| Compound | Space group | System | Method | Result |
|---|---|---|---|---|
| elemental silicon | No. 227 | ordered alloy with boron at a site fraction x = 1/16 on the silicon sublattice, F-43m Si15B cell, zero net charge, (111)[11-2] shear deformation with all other strains free to relax | r2SCAN | τ_true at shear strain γ = 42% 6.93 GPa |
| aluminium nitride | No. 186 | ordered alloy with gallium at a site fraction x = 1/6 on the aluminum sublattice, WZ structure, P31m Al5GaN6 cell, charge state q = 0, (10-10)[-12-10] shear loading, other σ_ij = 0 | r2SCAN | τ_true at shear strain γ = 21% 20.0 GPa; τ_true at shear strain γ = 24.5% 20.3 GPa; τ_true at shear strain γ = 26.2% 20.1 GPa; τ_true at shear strain γ = 28% 19.4 GPa |